Simulation summary

According to HSE06, the complex formed by a F-for-O substitution and H in an interstitial position in B1 magnesia (charge +1, spin 1/2, about C3v symmetry, nucleus: Mg with 6 O at 2.08 to 2.12 Å, 3.59 Å from the atom with the most spin, mean of 6 alike) (remark: this charge is never the stable one; the isotropic part lacks core polarization) has a ²⁵Mg isotropic hyperfine coupling constant of -0.71 MHz and an anisotropic ²⁵Mg hyperfine coupling constant b (A∥ = a + 2b) of -0.18 MHz.